Q: What does r²SCAN+rVV10 give for the reaction O-H* + SiMe2(OMe)2 → O-SiMe2(OMe)* + MeOH (first ligand exchange) on α-cristobalite SiO2(101) with 4.9 single silanols per nm² (1.63 nm² cell)?
A: The lower bound on the transition state's imaginary frequency is 525 cm-1.

Task: estimate the r²SCAN+rVV10 result for the reaction Hf-O + H2S → Hf-SH + H-O of one molecule with one Hf-O bond in amorphous HfO2 (at one 2.08 Å bond picked for a low transition state and for a low product, with the attacked Hf bonded to 6 O, and the leaving O to 3 Hf at angles of 106° and 147° to the bond) (remark: barely checked against measurements; a learned potential made the glass; other bonds change too; probably about 0.2 eV too low, to judge by coupled cluster on molecules; the search is unsure in glasses with a metal; the highest of 2 saddles; the attacked bond doesn't fully break; a higher saddle may lie on the way).
Answer: transition-state energy (relative to the free gas and the empty glass) 1.54 eV and activation barrier (from the molecule's lowest state beside the bond) 1.21 eV